AlRuTi [I4mm], [110]–[001] shear strain: +6.75% by DFT-HSE06 => total magnetic moment per atom 0.33 μB per atom
Pd5Si4Ti [P4/mmm], at the lattice parameters of TiRu5Si4 by DFT-PBEsol => total magnetic moment per atom 0.04 μB per atom
Ir2O8TaV [Immm] by SCAN => total magnetic moment per atom 0.05 μB per atom
AsBaO6Os [P312] by BLYP (remark: not the ground state) => total magnetic moment per atom 0.11 μB per atom
C2GaInMn6 [Fm-3m], +2% axial strain in the [001] direction by DFT-PBEsol => total magnetic moment per atom 0.83 μB per atom
As2BaCrNi [I-4m2], under 4 GPa pressure by DFT-r2SCAN (remark: doubtful) => total magnetic moment per atom 0.40 μB per atom
Au2Ti [P2/m] by HISS => total magnetic moment per atom 0.60 μB per atom
FeOSc3 [Pm-3m] by DFT-PBEsol => total magnetic moment per atom 0.23 μB per atom
Cl4CrRb2 [I4/mmm] by DFT-PBEsol => total magnetic moment per atom 0.57 μB per atom
CaInCrF6 [P312] by DFT-r2SCAN => total magnetic moment per atom 0.33 μB per atom
Ni5Pt [Cmmm] by DFT-r2SCAN => total magnetic moment per atom 0.71 μB per atom
SnMoO4 [I41md] by TASK (remark: not the ground state) => total magnetic moment per atom 0.33 μB per atom
Ag2FeS4Sn [Fmm2] by OFR2 => total magnetic moment per atom 0.00 μB per atom
Au2MgMnN2Pt4 [I4/mmm] by AM05 (remark: not the ground state) => total magnetic moment per atom 0.36 μB per atom
CoW3 [Pm-3n] by DFT-PBEsol => total magnetic moment per atom 0.30 μB per atom
FeGaPb [F-43m] by HSEsol (remark: not the ground state) => total magnetic moment per atom 0.87 μB per atom
FeMoAl [P-3m1] by LAK (remark: not the ground state; doubtful) => total magnetic moment per atom 0.66 μB per atom
ScSbNi2O6 [R3] by optB86b-vdW (remark: not the ground state) => total magnetic moment per atom 0.40 μB per atom
MnP2 [P6/mmm] by optB86b-vdW+SOC (remark: not the ground state) => total magnetic moment per atom 0.00 μB per atom
La2MnFeO6 [R-3] by DFT-HSE06 => total magnetic moment per atom 0.70 μB per atom
Cu2O4Si [I-42d], +1.6% biaxial strain parallel to (001), zero out-of-plane strain by WC => total magnetic moment per atom 0.14 μB per atom
full-Heusler Co2GeMn, +1.6% axial strain in the [111] direction by DFT-HSE06 => total magnetic moment per atom 1.42 μB per atom; vs experiment: unstrained Co2GeMn (Fm-3m): saturation moment per atom = 1.27 μB (magnetisation measurement)
Fe2NiPt5 [I4/mmm] by DFT-PBEsol => total magnetic moment per atom 1.12 μB per atom
AuRh [P-6m2] by r²SCAN+rVV10 => total magnetic moment per atom 0.52 μB per atom